Computed values

When an interstitial cobalt atom in alpha-arsenic tritelluride is calculated with HSE, the nearest-neighbour Co–As distance, charge state +2 is 2.55 Å and the nearest-neighbour Co–As distance, charge state -1 is 2.40 Å.